We ran LAK on r2SCAN geometries on an O atom (bonded to 3 Ga; 3.02 Å from the defect) at an O vacancy (charge 0; the missing O was bonded to 3 Ga; nearest metals Ga at 1.4 Å, Ga at 1.6 Å, Ga at 2.8 Å, Ga at 3.2 Å and Ga at 3.4 Å) in a-In-Ga-O (cation ratio In:Ga = 1:5) (remark: such values missed their lab check; a learned potential made the glass) and found that its ¹⁷O quadrupolar coupling constant C_Q is 4.59 MHz.

We ran optB88-vdW//rev-vdW-DF2 on the reaction CCHCHCCHC* → CCHCHC* + CHC* on Rh(111) precovered with 4.0 CO per nm² (1.01 nm² cell) (remark: the same calculation in rev-vdW-DF2 missed its lab check on clean surfaces' barriers) and found that its forward barrier E_a,fwd, referenced to the adsorbed reactant is 1.42 eV, its activation energy of the reverse reaction from the separately adsorbed products is 1.08 eV and its transition-state energy relative to that on the clean surface, both referenced to the gas phase is -0.07 eV.

We ran DFT-r2SCAN on a Ga atom (bonded to 4 O at 1.79 to 1.86 Å) in amorphous oxide with a metal composition of In:Ga:Zn = 1:3:2 (defect-free, quenched sample 8) (remark: such values missed their lab check; a learned potential made the glass) and found that its quadrupole interaction constant C_Q of the ⁷¹Ga nucleus is -14.5 MHz and its η_Q is 0.35.

When the reaction Al(C2H5)3* → Al(C2H5)2* + C2H5* on Al-terminated γ-TiAl(110) precovered with 17.5 F per nm² (1.37 nm² cell) is calculated with harmonic transition-state theory on optB88-vdW//rev-vdW-DF2 (remark: the same calculation in rev-vdW-DF2 missed its lab check on clean surfaces' barriers; the surface itself rearranges; the layer has a lower arrangement that the search missed; the barrier may be too high, as the path starts above the reactants' lowest state; the search may have missed a lower arrangement of the layer; may include a further rebuilding of the surface; may be too fast, as any rise to the separated fragments isn't counted), the log10 of the forward rate coefficient in s⁻¹ at 200 °C is 2.5, the log10 of the forward rate coefficient in s⁻¹ at 300 °C is 4.2 and the log10 of the forward rate coefficient in s⁻¹ at 400 °C is 5.4.

We ran DFT-r2SCAN on polar Pca2₁ HfO2 containing Eu on 18.8% of cation sites together with compensating O-site vacancies on 4.69% of O sites (stress-free, one quasi-random Hf26Eu6O61 cell) (remark: not checked against measurements; the polar phase is strongly distorted; a more distorted form of the stress-free polar phase is lower) and found that its a is 5.251 Å, its lattice constant b is 5.141 Å and its c-axis length is 5.169 Å.

We ran HSE06 on r2SCAN+rVV10 geometries on polar Pca2₁ Hf0.75Zr0.25O2 containing Gd on 12.5% of cation sites together with compensating O-site vacancies on 3.12% of O sites (stress-free, one quasi-random Hf21Zr7Gd4O62 cell, uniform polarization reversal with the polar and spacer layers swapping roles) (remark: not checked against measurements) and found that its ΔE_sw (switching barrier) is 44.9 meV per formula unit.

When the reaction Ti(NH3)CpCl3* → Ti(HCl)(NH2)CpCl2* on N/Ti-terminated TiN(100) is calculated with harmonic transition-state theory on rev-vdW-DF2 (remark: this method missed its lab check on barriers; the path's real top is probably higher; probably too high; only an estimate, as no saddle converged), the log10 k_b(300 °C) in s⁻¹, backward reaction is -0.8.

We ran DFT-HSE06 on indium interstitial close to the amorphous Al2O3/amorphous InGaZn4O7 interface (6.4 Å into the amorphous InGaZn4O7 from interface 1, bonded to 5 O at charge +3) (remark: one site in one model; shallow levels aren't counted; includes a wider rearrangement of the stack; the defect moves or rebonds away from this site) and found that its stable defect charge from VBM to CBM of amorphous InGaZn4O7 is 3 e.

We ran DFT-HSE06 on substitutional boron on the silicon site complexed with substitutional hafnium on the silicon site (BSi–HfSi) in β-Si3N4 (charge 0, spin 1/2, about Cs symmetry, nucleus: N with 3 Si at 1.75 to 1.76 Å, 2.82 Å from the atom with the most spin, mean of 2 alike) and found that its ¹⁴N HFC principal value A_ii (lowest in magnitude) is 1.74 MHz, its intermediate-magnitude principal value of the ¹⁴N hyperfine tensor is 1.77 MHz, its ¹⁴N hyperfine A-tensor eigenvalue with the largest absolute value is 15.3 MHz and its core spin-polarisation contribution to the ¹⁴N Fermi contact term is -4.36 MHz.

We ran dielectric-dependent r2SCAN hybrid on r2SCAN geometries on interstitial hydrogen at the 90° Shockley partial with an carbon core in cubic SiC (space group F-43m, cubic) (Burgers vector 1/6⟨112⟩, line along ⟨110⟩, glide plane (111), core structure: glide set, with the double-period reconstruction, one defect per 12.3 Å of line) (remark: the same calculation in r2SCAN missed its lab check in Si) and found that its E_b to the dislocation (E_b > 0 attractive), E_F at midgap, q_core = 0, q_bulk = +1 is 1.62 eV.

We ran DFT-r2SCAN on a Ga atom (bonded to 6 O; 3.80 Å from the defect) at an O vacancy (charge 0; the missing O was bonded to 4 In; nearest metals In at 1.6 Å, In at 2.2 Å, In at 2.2 Å, In at 2.6 Å and In at 3.6 Å) in a-In-Ga-O (cation ratio In:Ga = 2:1) (remark: not checked against measurements; a learned potential made the glass; with the core hole its sign may differ) and found that its Ga 1s binding energy shift without final-state effects, relative to the Ga average in the defect-free film is -0.21 eV and its initial-state gallium 1s core-electron binding energy minus that of the same atom without the defect is 0.09 eV.

When the elementary step CHCCHCC* → CHCC* + CHC* on CoAl(110) (Al/Co termination) precovered with 6.6 O per nm² (0.91 nm² cell) is calculated with rev-vdW-DF2 (remark: not checked against measurements; the layer rearranges into a higher form than its reference, and a lower one may exist), the ΔE of reaction with adsorbates at infinite separation is -0.38 eV.

When polar Pca2₁ Hf0.5Zr0.5O2 containing Ag on 6.25% of cation sites together with compensating O-site vacancies on 4.69% of O sites (stress-free, one quasi-random Hf15Zr15Ag2O61 cell) is calculated with DFT-r2SCAN, the ε_r^S (static, mean) is 26.4, the ε_a at fixed strain (static, long axis) is 21.7, the static relative permittivity ε_r along the b axis at constant strain is 25.3 and the static dielectric constant along the polar c axis at fixed strain is 32.2.

When the reaction O-SiH2(NHtBu)* + H2O2 → O-SiH(NHtBu)(OH)* + H2O (oxidant's insertion; following O-H* + SiH2(NHtBu)2 → O-SiH2(NHtBu)* + tBuNH2; the grafted Si is bonded to one O of the surface) on α-cristobalite SiO2(101) with 4.9 single silanols per nm² (1.63 nm² cell) is calculated with r2SCAN+rVV10 (remark: charges from the smooth valence density), the q_Bader(reacting Si) at the TS is 2.94 e.

When substitutional magnesium on the zirconium site complexed with substitutional yttrium on the zirconium site (MgZr–YZr) in monoclinic ZrO2 (space group P21/c, monoclinic) (charge 0, spin 1/2, about C1 symmetry, nucleus: Zr with 7 O at 2.11 to 2.28 Å, 3.12 Å from the atom with the most spin) is calculated with r2SCAN on HSE06 geometries, the ⁹¹Zr quadrupole coupling constant C_Q is -39.1 MHz and the local spin population from Voronoi analysis is -0.006 electrons.

We ran PBEsol ΔSCF on r2SCAN+rVV10 geometries on a surface Al atom (bonded to 8 Al, and to C of the adsorbate; 0.1 Å below the adsorbate-free surface's top heavy atom; one of 3 alike) beside reacted hexafluorobutadiene (split into 2 × F (on Al) and C4F4 (on Al)) on bare Al(111) (coverage 0.91 per nm²) (remark: its lab check passed, but had no case like this; other products may be lower) and found that its Al 2p3/2 core-level binding energy (CLBE, Fermi-level reference, aligned to one measured peak) is 72.63 eV and its Al 2p3/2 binding energy shift relative to the substrate peak is -0.01 eV.